We ran DFT-r2SCAN on As on C's site next to N on C's site in C [Fd-3m] (charge 0) (remark: such values missed their lab check) and found that its average initial-state C 1s core-level shift (CLS, binding-energy scale) from pristine bulk for 2 atoms in the shell 3.0 Å from the defect center, lower in value of the shell's 2 environments is -0.13 eV, its average initial-state C 1s core-level shift (CLS, binding-energy scale) from pristine bulk for 3 atoms in the shell 3.0 Å from the defect center, higher in value of the shell's 2 environments is -0.01 eV, its initial-state C 1s core-level shift ΔE_B with respect to the perfect crystal for the atom at 3.4 Å from the defect centre is 0.01 eV, its initial-state C 1s core-level shift ΔE_B with respect to the perfect crystal for the atom at 3.5 Å from the defect centre is 0.34 eV and its initial-state C 1s core-level shift ΔE_B with respect to the perfect crystal for the atom at 4.2 Å from the defect centre is -0.35 eV.

We ran DFT-r2SCAN on P on Si's site next to a vacancy of C in 4H-SiC [P63mc] (4H polytype, charge -1, on the C site with 4 Si at 1.89 Å and the Si site with 4 C at 1.89 to 1.90 Å) (remark: such values missed their lab check) and found that its initial-state C 1s core-level shift ΔE_B with respect to the perfect crystal for the atom at 3.9 Å from the defect centre is -0.60 eV and its initial-state contribution to the C 1s XPS binding-energy shift from the pristine crystal, averaged over 2 atoms 4.0 Å from the defect centre is -0.58 eV.